First-principles data

XeF$_2$/Cu(111), clean surface, coverage 1.14 per nm², reacted: split into Xe (unbound) and 2 × F (on Cu), 2 Xe-F bonds opened
functional: r²SCAN+rVV10
shortest interfacial F-Cu bond, adsorbate F to substrate Cu: 2.04 angstrom